First-principles data

1. orthorhombic Y6CuZn5 intermetallic (Cmmm): DFT-r2SCAN unscreened plasma frequency 3.69 eV, Fermi velocity vF (rms) 3.70 ×10⁵ m/s, interconnect figure of merit ρλ 14.3 ×10⁻¹⁶ Ω m², lowest Drude plasma frequency 3.49 eV, highest plasma frequency ωp in any direction 3.86 eV, product of resistivity and electron mean free path along the most favourable axis 13.3 ×10⁻¹⁶ Ω m²
2. monoclinic La3FeCu intermetallic (C2/m): DFT-r2SCAN unscreened plasma frequency 2.29 eV, Fermi velocity vF (rms) 2.53 ×10⁵ m/s, interconnect figure of merit ρλ 25.8 ×10⁻¹⁶ Ω m², lowest Drude plasma frequency 1.92 eV, highest plasma frequency ωp in any direction 2.59 eV, product of resistivity and electron mean free path along the most favourable axis 20.3 ×10⁻¹⁶ Ω m²
3. tetragonal TiRh4Zn2Sn intermetallic (P4/mmm): DFT-r2SCAN unscreened plasma frequency 3.83 eV, Fermi velocity vF (rms) 5.45 ×10⁵ m/s, interconnect figure of merit ρλ 19.9 ×10⁻¹⁶ Ω m², lowest Drude plasma frequency 3.61 eV, highest plasma frequency ωp in any direction 4.22 eV, product of resistivity and electron mean free path along the most favourable axis 16.7 ×10⁻¹⁶ Ω m²
4. monoclinic BaLa3Au4 intermetallic (Pm): DFT-r2SCAN unscreened plasma frequency 2.72 eV, Fermi velocity vF (rms) 2.91 ×10⁵ m/s, interconnect figure of merit ρλ 21.3 ×10⁻¹⁶ Ω m², lowest Drude plasma frequency 2.57 eV, highest plasma frequency ωp in any direction 2.93 eV, product of resistivity and electron mean free path along the most favourable axis 19.0 ×10⁻¹⁶ Ω m²
5. tetragonal SrIrPdGaSn (P4/nmm): DFT-r2SCAN unscreened plasma frequency 4.28 eV, Fermi velocity vF (rms) 5.40 ×10⁵ m/s, interconnect figure of merit ρλ 15.7 ×10⁻¹⁶ Ω m², lowest Drude plasma frequency 3.57 eV, highest plasma frequency ωp in any direction 4.60 eV, product of resistivity and electron mean free path along the most favourable axis 13.3 ×10⁻¹⁶ Ω m²
6. tetragonal VFe4Al3 intermetallic (P4/mmm): DFT-r2SCAN unscreened plasma frequency 2.76 eV, Fermi velocity vF (rms) 2.88 ×10⁵ m/s, interconnect figure of merit ρλ 19.7 ×10⁻¹⁶ Ω m², lowest Drude plasma frequency 1.52 eV, highest plasma frequency ωp in any direction 3.21 eV, product of resistivity and electron mean free path along the most favourable axis 14.7 ×10⁻¹⁶ Ω m²
7. tetragonal Sr2Gd2Ge2O (I4/mmm): DFT-r2SCAN unscreened plasma frequency 1.40 eV, Fermi velocity vF (rms) 4.80 ×10⁵ m/s, interconnect figure of merit ρλ 132 ×10⁻¹⁶ Ω m², lowest Drude plasma frequency 0.92 eV, highest plasma frequency ωp in any direction 1.59 eV, product of resistivity and electron mean free path along the most favourable axis 109 ×10⁻¹⁶ Ω m²
8. orthorhombic chromium cobalt boride Cr2CoB2 (Immm): DFT-r2SCAN unscreened plasma frequency 2.52 eV, Fermi velocity vF (rms) 1.59 ×10⁵ m/s, interconnect figure of merit ρλ 12.9 ×10⁻¹⁶ Ω m², lowest Drude plasma frequency 2.02 eV, highest plasma frequency ωp in any direction 2.76 eV, product of resistivity and electron mean free path along the most favourable axis 10.9 ×10⁻¹⁶ Ω m²
9. tetragonal Pd7ZnSb2As2 (I4/mmm): DFT-r2SCAN unscreened plasma frequency 4.28 eV, Fermi velocity vF (rms) 5.90 ×10⁵ m/s, interconnect figure of merit ρλ 17.2 ×10⁻¹⁶ Ω m², lowest Drude plasma frequency 2.72 eV, highest plasma frequency ωp in any direction 4.87 eV, product of resistivity and electron mean free path along the most favourable axis 13.5 ×10⁻¹⁶ Ω m²
10. orthorhombic lanthanum magnesium germanide La3Mg4Ge4 (Immm): DFT-r2SCAN unscreened plasma frequency 2.40 eV, Fermi velocity vF (rms) 3.46 ×10⁵ m/s, interconnect figure of merit ρλ 35.3 ×10⁻¹⁶ Ω m², lowest Drude plasma frequency 2.20 eV, highest plasma frequency ωp in any direction 2.64 eV, product of resistivity and electron mean free path along the most favourable axis 32.1 ×10⁻¹⁶ Ω m²
11. rhombohedral manganese telluride MnTe2 (R-3m): r2SCAN+rVV10 unscreened plasma frequency 3.81 eV, Fermi velocity vF (rms) 5.73 ×10⁵ m/s, interconnect figure of merit ρλ 20.8 ×10⁻¹⁶ Ω m², lowest Drude plasma frequency 3.29 eV, highest plasma frequency ωp in any direction 4.05 eV, product of resistivity and electron mean free path along the most favourable axis 19.0 ×10⁻¹⁶ Ω m²
12. orthorhombic calcium copper germanide Ca2CuGe3 (Pmm2): DFT-r2SCAN unscreened plasma frequency 3.20 eV, Fermi velocity vF (rms) 5.59 ×10⁵ m/s, interconnect figure of merit ρλ 28.5 ×10⁻¹⁶ Ω m², lowest Drude plasma frequency 2.85 eV, highest plasma frequency ωp in any direction 3.43 eV, product of resistivity and electron mean free path along the most favourable axis 25.9 ×10⁻¹⁶ Ω m²
13. SrMgZn2Ga (I4mm): DFT-r2SCAN unscreened plasma frequency 5.42 eV, Fermi velocity vF (rms) 7.35 ×10⁵ m/s, interconnect figure of merit ρλ 13.1 ×10⁻¹⁶ Ω m², lowest Drude plasma frequency 5.38 eV, highest plasma frequency ωp in any direction 5.51 eV, product of resistivity and electron mean free path along the most favourable axis 12.7 ×10⁻¹⁶ Ω m²
14. tetragonal La2Ni3RuSn4 intermetallic (P-4m2): DFT-r2SCAN unscreened plasma frequency 3.45 eV, Fermi velocity vF (rms) 4.14 ×10⁵ m/s, interconnect figure of merit ρλ 18.0 ×10⁻¹⁶ Ω m², lowest Drude plasma frequency 2.21 eV, highest plasma frequency ωp in any direction 3.93 eV, product of resistivity and electron mean free path along the most favourable axis 13.9 ×10⁻¹⁶ Ω m²
15. Sr2Pd3AuGa4 (P-4m2): DFT-r2SCAN unscreened plasma frequency 4.81 eV, Fermi velocity vF (rms) 6.15 ×10⁵ m/s, interconnect figure of merit ρλ 13.7 ×10⁻¹⁶ Ω m², lowest Drude plasma frequency 3.79 eV, highest plasma frequency ωp in any direction 5.24 eV, product of resistivity and electron mean free path along the most favourable axis 11.2 ×10⁻¹⁶ Ω m²
16. orthorhombic Sc6Rh5Pd intermetallic (Immm): DFT-r2SCAN unscreened plasma frequency 4.56 eV, Fermi velocity vF (rms) 5.27 ×10⁵ m/s, interconnect figure of merit ρλ 13.5 ×10⁻¹⁶ Ω m², lowest Drude plasma frequency 3.69 eV, highest plasma frequency ωp in any direction 4.94 eV, product of resistivity and electron mean free path along the most favourable axis 11.9 ×10⁻¹⁶ Ω m²